With DFT-r2SCAN, we obtain for In6Pd4Sr (space group I-42m, no. 121) an EFG Vzz (Sr) of 5.66 ×10²¹ V/m², an asymmetry parameter of the electric field gradient at Sr of 0.00, a Sr quadrupolar coupling magnitude of 41.7 MHz, a highest ν_NQR(Sr) of 6.95 MHz, an EFG Vzz (Pd) of -4.11 ×10²¹ V/m² and an asymmetry parameter of the electric field gradient at Pd of 0.93.